{"formula": "near-interface Ge dangling bond with three Ge–Si back bonds in the SiO2/unstrained Si0.75Ge0.25(001) system", "case": "0.5 Å into the Si0.75Ge0.25 from interface 2, total charge 0, reaction: Ge• + H2 → Ge-H + H", "xc": "r²SCAN", "remark": "one path at one site in one model; the same calculation in HSE06 missed its lab check", "reaction energy from separated reactants to separated products [eV]": 1.35}